Computed values

Compound & Space group & Case & Method & Remark & Result \\
\hline
nickel monoaluminide (NiAl) & Pm$\bar{3}$m, no. 221 & in compression along [111], other stresses relaxed & PBEsol & past the first instability in r2SCAN & compressive Cauchy stress at a compressive strain of 24% 231.4 GPa; compressive Cauchy stress at a compressive strain of 26% 273.8 GPa; compressive Cauchy stress at a compressive strain of 28% 322.4 GPa; compressive Cauchy stress at a compressive strain of 30% 380.6 GPa \\
gallium(III) arsenide (GaAs) & F$\bar{4}$3m, no. 216 & in compression along [110], other stresses relaxed & r2SCAN & past the first instability in r2SCAN & compressive Cauchy stress at a compressive strain of 16% 26.2 GPa; compressive Cauchy stress at a compressive strain of 16.6% 26.5 GPa; compressive Cauchy stress at a compressive strain of 18% 25.9 GPa \\
copper (Cu) & Fm$\bar{3}$m, no. 225 & in compression along [110], other stresses relaxed & RPBE & past the first instability in r2SCAN & compressive Cauchy stress at a compressive strain of 20% 109.6 GPa; compressive Cauchy stress at a compressive strain of 22% 138.4 GPa; compressive Cauchy stress at a compressive strain of 24% 173.4 GPa; compressive Cauchy stress at a compressive strain of 26% 215.4 GPa; compressive Cauchy stress at a compressive strain of 28% 266.1 GPa; compressive Cauchy stress at a compressive strain of 30% 326.7 GPa \\
InP & F-43m & in compression along [100], other stresses relaxed & PBEsol & - & compressive Cauchy stress at a compressive strain of 12% 4.75 GPa; compressive Cauchy stress at a compressive strain of 14% 5.17 GPa; compressive Cauchy stress at a compressive strain of 16% 5.48 GPa; compressive Cauchy stress at a compressive strain of 18% 5.73 GPa; compressive Cauchy stress at a compressive strain of 20% 5.81 GPa; compressive Cauchy stress at a compressive strain of 22% 5.82 GPa \\
iridium (Ir) & Fm$\bar{3}$m, no. 225 & in compression along [100], other stresses relaxed & RPBE & past the first instability in r2SCAN & compressive Cauchy stress at a compressive strain of 10% 43.8 GPa; compressive Cauchy stress at a compressive strain of 12% 49.3 GPa; compressive Cauchy stress at a compressive strain of 14% 50.9 GPa; compressive Cauchy stress at a compressive strain of 15% 49.8 GPa; compressive Cauchy stress at a compressive strain of 16% 45.9 GPa \\
carbon (C) & Fd$\bar{3}$m, no. 227 & in compression along [111], other stresses relaxed & PBEsol & - & compressive Cauchy stress at a compressive strain of 29% 487.9 GPa; compressive Cauchy stress at a compressive strain of 30% 419.8 GPa \\
tantalum metal (Ta) & Im$\bar{3}$m, no. 229 & in compression along [110], other stresses relaxed & RPBE & - & compressive Cauchy stress at a compressive strain of 0.8% 1.37 GPa; compressive Cauchy stress at a compressive strain of 2% 3.48 GPa; compressive Cauchy stress at a compressive strain of 4% 6.72 GPa; compressive Cauchy stress at a compressive strain of 6% 9.03 GPa; compressive Cauchy stress at a compressive strain of 8% 10.7 GPa; compressive Cauchy stress at a compressive strain of 10% 12.2 GPa \\
molybdenum disilicide (MoSi$_2$) & I4/mmm, no. 139 & C11b structure, in compression along [110], other stresses relaxed & PBEsol & - & compressive Cauchy stress at a compressive strain of 0.8% 3.66 GPa; compressive Cauchy stress at a compressive strain of 2% 9.50 GPa; compressive Cauchy stress at a compressive strain of 4% 20.1 GPa; compressive Cauchy stress at a compressive strain of 6% 31.7 GPa; compressive Cauchy stress at a compressive strain of 8% 44.1 GPa; compressive Cauchy stress at a compressive strain of 10% 57.0 GPa \\
Rh & Fm-3m & in compression along [100], other stresses relaxed & r2SCAN & past the first instability in r2SCAN & compressive Cauchy stress at a compressive strain of 12% 31.5 GPa; compressive Cauchy stress at a compressive strain of 13% 31.5 GPa; compressive Cauchy stress at a compressive strain of 14% 30.2 GPa \\
cobalt disilicide (CoSi$_2$) & Fm$\bar{3}$m, no. 225 & fluorite-type structure, in compression along [111], other stresses relaxed & PBEsol & - & compressive Cauchy stress at a compressive strain of 0.8% 2.04 GPa; compressive Cauchy stress at a compressive strain of 2% 5.35 GPa; compressive Cauchy stress at a compressive strain of 4% 11.1 GPa; compressive Cauchy stress at a compressive strain of 6% 17.2 GPa \\
Mo & Im-3m & in compression along [110], other stresses relaxed & r2SCAN & - & compressive Cauchy stress at a compressive strain of 0.8% 2.36 GPa; compressive Cauchy stress at a compressive strain of 2% 6.18 GPa; compressive Cauchy stress at a compressive strain of 4% 12.6 GPa; compressive Cauchy stress at a compressive strain of 6% 19.1 GPa; compressive Cauchy stress at a compressive strain of 8% 25.2 GPa; compressive Cauchy stress at a compressive strain of 10% 30.0 GPa \\
silicon (Si) & Fd$\bar{3}$m, no. 227 & in compression along [100], other stresses relaxed & r2SCAN & - & compressive Cauchy stress at a compressive strain of 24% 13.3 GPa; compressive Cauchy stress at a compressive strain of 26% 12.8 GPa \\